DFT results

Q: What does r2SCAN meta-GGA give for NdCd [Pm-3m, cubic]?
A: The real part of the relative permittivity at 633 nm is -1.9 and the ε″(633 nm) is 18.

Task: estimate the r2SCAN meta-GGA result for YSc2RhAl3Si2 [Amm2, orthorhombic].
Answer: real part of the relative permittivity at 633 nm 9.1 and ε″(633 nm) 20

Task: estimate the r²SCAN+U result for CsCeBr4 [Cmcm, orthorhombic].
Answer: maximum spin moment within an atomic sphere 1.00 μ_B

Q: What does HSE06 hybrid DFT give for LiCmW2O8 [P-1, triclinic]?
A: The calculated E_g is 4.64 eV.